N on Si's site with added H near the interface of nitrided SiO2 on Si(001), 2.6 Å into the Si from interface 1 by hybrid DFT (HSE06) (remark: one site in one model; the passivant doesn't stay bonded at the defect; includes a wider rearrangement of the stack; this method missed its lab check) -> transition level above valence band of Si (+1/0) 0.39 eV, transition level above valence band of Si (0/-1) 0.95 eV
silicon vacancy close to the Si(001)/HfO2 interface, 1.6 Å into the Si from interface 2, the lower (001) face of Si against HfO2, at a site bonded to 4 Si by DFT (r2SCAN) (remark: one site in one model; the defect moves or rebonds away from this site; includes a wider rearrangement of the stack; not converged with the cell's size; a charge may be bound only by the small cell; the same calculation in HSE06 missed its lab check) -> transition level above valence band of Si (+1/-1) 0.59 eV